First-principles data

When the Ga–Mg complex (GaAl–MgAl) in θ-aluminum(III) oxide (charge +1, spin 1, on the Al site with 4 O at a mean 1.77 Å and the Al site with 6 O at a mean 1.93 Å, about C1 symmetry, nucleus: Al with 4 O at 1.73 to 1.83 Å, 1.83 Å from the atom with the most spin) is calculated with PBEsol on HSE06 geometries, the ²⁷Al nuclear quadrupole coupling constant (NQCC) is 7.92 MHz and the atomic spin population (Voronoi partitioning) is -0.002 electrons. We ran DD-PBE0 on HSE06 geometries on Ca on Al's site next to Ti on Al's site in wurtzite AlN [P63mc] (charge -1, spin 1/2, about Cs symmetry, nucleus: Al with 4 N at 1.84 to 1.90 Å, 3.16 Å from the atom with the most spin, mean of 2 alike) and found that its ²⁷Al nuclear quadrupole coupling constant (NQCC) is -3.10 MHz and its atomic spin population (Voronoi partitioning) is 0.002 electrons.